Calculated properties

## ordered In$_{0.75}$Ga$_{0.25}$S (space group Cm, No. 8)
HSE06+D3(BJ) results
remark: doubtful: it includes the strain energy of another functional's geometry
GaS–InS mixing energy (R$\bar{3}$m endmembers as reference): 17.02 meV per atom